trigonal CuAuBiSn₂ (P3m1, no. 156)
functional: hybrid DFT (HSE06)
heat of formation: 0.06 eV per atom

Nb2W4C3N3 (P3m1)
functional: TM
heat of formation: -0.44 eV per atom

monoclinic Ta₄ReTe₁₀ (Cm, no. 8)
functional: r2SCAN+rVV10
heat of formation: -0.33 eV per atom

orthorhombic AgMnTiS₄ (Imma, no. 74)
functional: DFT (PBEsol)
heat of formation: -0.82 eV per atom

tetragonal Rb₂CaMgSb₂ (P4̄m2, no. 115)
functional: vdW-DF3-opt2
remark: doubtful: it includes the strain energy of another functional's geometry
heat of formation: -0.74 eV per atom

ZrTa2SnSe8 (P2/m)
functional: BEEF-vdW
remark: doubtful: it includes the strain energy of another functional's geometry
heat of formation: -0.77 eV per atom

Lu2InSi2 (Immm)
functional: DFT-LDA
remark: doubtful: it includes the strain energy of another functional's geometry
heat of formation: -0.63 eV per atom

tetragonal Ti₂Co₄IrPt (P4/mmm, no. 123)
functional: DFT (PBEsol)
heat of formation: -0.49 eV per atom

tetragonal NbWMo₆ (P4/mmm, no. 123)
functional: PET-OMat-S (machine-learned potential)
heat of formation: -0.04 eV per atom

NiCu7 (I4/mmm)
functional: LAK
remark: doubtful: it includes the strain energy of another functional's geometry
heat of formation: 0.05 eV per atom

V4AlGa (Cmmm)
functional: OFR2
heat of formation: -0.21 eV per atom

LiVPb2O6 (R3)
functional: DFT (r2SCAN)
heat of formation: -1.80 eV per atom

monoclinic As₂Se₅ (C2/m, no. 12)
functional: BEEF-vdW
remark: doubtful: it includes the strain energy of another functional's geometry
heat of formation: -0.01 eV per atom

orthorhombic Zr₃GeO (Cmcm, no. 63)
functional: SevenNet-l3i5 (machine-learned potential)
heat of formation: -1.46 eV per atom

cubic La₆LuGaO (F4̄3m, no. 216)
functional: SevenNet-0 (machine-learned potential)
heat of formation: -0.70 eV per atom

hexagonal CePt₂Al₃ (P6/mmm, no. 191)
functional: DFT (PBEsol)
heat of formation: -0.95 eV per atom